r2SCAN+rVV10 gives VSBr in Pmmn a volume per atom of 22.3 Å3/atom. r²SCAN predicts that a (10-14)-oriented surface of Cs₄CI₃ in #166 has a γ_surf of 0.14 J m-2.